* Mg5ZrIr6 (Cmmm): r²SCAN imaginary dielectric function ε_2 (interband only) at 0.5 eV 60, imaginary dielectric function ε_2 (interband only) at 0.75 eV 20, imaginary dielectric function ε_2 (interband only) at 1 eV 10, imaginary dielectric function ε_2 (interband only) at 1.25 eV 7.8, imaginary dielectric function ε_2 (interband only) at 1.5 eV 7.3, imaginary dielectric function ε_2 (interband only) at 2 eV 15